| compound | symmetry | case | method | remark | result |
|---|---|---|---|---|---|
| Li5Ga2Al3O10 | P-1 | - | DFT-r2SCAN | - | computed least direct gap 6.23 eV |
| Sc₂ClF₅ | #10 | - | r²SCAN+rVV10 | - | shear modulus 18 GPa; Young's modulus 47 GPa |
| Hf₅Ru₁₁B₄ | #83 | - | DFT-r2SCAN | - | volume 14 Å³/atom |
| Sr₄CaGaSi₂ | #140 | - | DFT-r2SCAN | - | density 3.29 g/cm³; cohesive energy 3.15 eV/atom; states at Fermi level 0.196 per eV per atom |
| Ca₃TlAs | #63 | - | DFT-r2SCAN | the magnetic order is undecided | magnetic moment 0.2 μB/atom |
| Ca2PbMoO6 | Cmcm | - | DFT-r2SCAN | - | magnetic moment 0.0 μB/atom |
| Ag₂HgSI₂ | #36 | - | DFT-PBE | - | magnetic moment 0.0 μB/atom |
| BeAl2S4 | I-42m | - | derived from the RPA on formation and cohesion (on PBEsol's orbitals) | - | formation energy per S atom by the RPA -2.30 eV |
| CsMgI₃ | #221 | - | DFT-r2SCAN | - | magnetic moment 0.0 μB/atom |
| Cs2HgO2 | I4/mmm | - | DFT-HSE06 | - | computed least direct gap 3.64 eV |
| Mg₅I₂O₁₂ | #148 | - | the RPA on formation and cohesion (on PBEsol's orbitals) | - | formation energy by the RPA -1.75 eV per atom; cohesive energy by the RPA 3.74 eV per atom |
| ordered Cs₀.₂Li₀.₈I₀.₆Cl₀.₄ | #115 | - | r²SCAN+rVV10 | - | formation energy -1.7 eV/atom |
| MgZrS₂ | #166 | non-spin-polarized | DFT-r2SCAN | - | shear modulus 69 GPa; Young's modulus 169 GPa |
| RbCrS₂ | #166 | - | DFT-HSE06 | - | computed least direct gap 2.79 eV |
| LaMnAsH | #129 | - | DFT-r2SCAN | the magnetic order is undecided | largest atomic moment 3.92 μB; magnetisation 0.65 T; size of the spin polarisation at Fermi level 92 %; lead of parallel spins over the best other order 1 meV per magnetic atom |
| Tl2MgSnS4 | I-42m | - | r²SCAN+rVV10 | - | formation energy -0.8 eV/atom |